formula  symmetry  functional  net magnetization [Bohr magnetons per atom]
orthorhombic Ti$_4$SiC$_2$  Cmcm  DFT (r2SCAN)  0.0
orthorhombic Hf$_2$ZrPbB$_5$  Cmcm  DFT (r2SCAN)  0.0
cubic Pt  Pm$\bar{3}$n  DFT (r2SCAN)  0.0
tetragonal BaAl$_3$Si  P4/mmm  DFT (r2SCAN)  0.0
monoclinic Na$_3$AgSn$_2$S$_6$  C2/m  r2SCAN+rVV10  0.0